First-principles data

| Compound | Case | Theory | Remark | Work-function modification Δϕ due to the coating [eV] |
|---|---|---|---|---|
| bare Cu(100) surface | ordered monolayer of the thiol C11H24S (R-SH → RS* + ½ H2, R = undecyl), 4.51 molecules/nm², 2 per cell | r2SCAN+rVV10 on rev-vdW-DF2 geometries | this kind of calculation missed its lab check; without the metal adatoms that real thiolates bind; such changes were mostly too negative | -1.90 |